First-principles data

1. P in place of Si at the interface of PdSi(001) on Si(111), 1.3×10¹⁴ per cm²: r2SCAN meta-GGA (remark: a nearly equal site gives another shift; an idealized interface; this method failed its lab check) energy at the Si site in bulk PdSi relative to the main interface site 0.97 eV
2. Zn impurity at the Ga site of the NiAl(001)/GaAs(001) heterointerface, 1.56·10¹⁴ at./cm²: HSE06 hybrid DFT (remark: a nearly equal site gives another shift; a lone dopant may differ; an idealized interface; the same calculation in r2SCAN failed its lab check on Si and Ge) energy at the Ga site in bulk GaAs relative to the main interface site 0.78 eV, relative energy E_rel at the gallium site in the 4th atomic plane of GaAs (main interface site as reference) 0.44 eV, energy at the Ga site in the second atomic layer of GaAs relative to the main interface site 0.00 eV
3. Be in place of Ga or In at the interface of TiN(001) on In0.5Ga0.5As(001), 1.44×10¹⁴ per cm²: HSE06 hybrid DFT (remark: an idealized interface; the same calculation in r2SCAN failed its lab check on Si and Ge) energy at the Ga site in bulk In0.5Ga0.5As relative to the main interface site 0.47 eV, relative energy E_rel at the gallium site in the 4th atomic plane of In0.5Ga0.5As (main interface site as reference) 0.05 eV, relative energy E_rel at the indium site in the 4th atomic plane of In0.5Ga0.5As (main interface site as reference) 0.00 eV
4. interstitial F at the TiSi(010)/Si(110) interface, 1.59·10¹⁴ at./cm²: r2SCAN meta-GGA (remark: another sort of site lies lower; the contact is strongly strained; an idealized interface; this method failed its lab check) ΔE (main interface site → interstitial site in Si interior) 1.76 eV, site energy w.r.t. the main interface site (substitutional, 1st Si atomic layer) -0.07 eV, ΔE (interface interstitial minus main interface site) 0.00 eV, ΔE(X_Si, interface) vs. main interface site -0.01 eV, interstitial site energy in the bulk-like region of TiSi, referenced to the main interfacial site 2.92 eV, energy at the Si site in bulk TiSi relative to the main interface site 2.06 eV
5. substitutional Sb on the N site at the AlN/GaN(0001) interface, 2.85·10¹⁴ at./cm²: r2SCAN meta-GGA energy at the N site in bulk GaN relative to the main interface site 0.00 eV, relative energy (N-site substitution in the 6th GaN atomic layer vs. main interfacial site) 0.00 eV, relative energy E_rel at the nitrogen site in the 4th atomic plane of GaN (main interface site as reference) 0.00 eV, energy at the N site in the second atomic layer of GaN relative to the main interface site 0.00 eV, energy at the N site in bulk AlN relative to the main interface site 2.08 eV
6. Bi in place of Si at the interface of NiSi(010) on Si(001), 1.69×10¹⁴ per cm²: r2SCAN meta-GGA (remark: an idealized interface; this method failed its lab check) energy with respect to the main interfacial site when replacing Si in the silicon interior 0.88 eV, energy change on moving the dopant from the main interface site to the Si lattice site in the seventh atomic layer on the Si side 0.79 eV, energy at the substitutional site in the third Si atomic layer relative to the main interface site 0.38 eV, E(Si site, 2nd atomic layer of Si) − E(main interface site) 0.23 eV, site energy w.r.t. the main interface site (substitutional, 1st Si atomic layer) 0.00 eV, energy at the Si site in bulk NiSi relative to the main interface site 1.69 eV
7. Pt in place of Al at the interface of Al(001) on Si(001), 1.69×10¹⁴ per cm²: r2SCAN meta-GGA (remark: the contact is strongly strained; an idealized interface; this method failed its lab check) energy with respect to the main interfacial site when replacing Si in the silicon interior 2.74 eV, site energy w.r.t. the main interface site (substitutional, 1st Al atomic layer) 0.27 eV, E(Al site, 2nd atomic layer of Al) − E(main interface site) 0.00 eV, energy with respect to the main interfacial site when replacing Al in the aluminum interior 0.41 eV
8. Al substituting for Si at the TiN(111)/4H-SiC(0001) interface, 3.05·10¹⁴ at./cm²: r2SCAN meta-GGA (remark: an idealized interface; this method failed its lab check on Si and Ge) relative energy of the dopant on a bulk-like Si site in 4H-SiC, referenced to the main interface site 0.52 eV, energy difference between the impurity on an Si site in the fifth atomic layer of 4H-SiC and at the main interface site, E_layer 5 − E_interface 0.45 eV, E(Si site, 3rd atomic layer of 4H-SiC) − E(main interface site) 0.35 eV, Si-substitutional impurity energy in the first 4H-SiC atomic layer at the interface, with the main interface site as zero 0.00 eV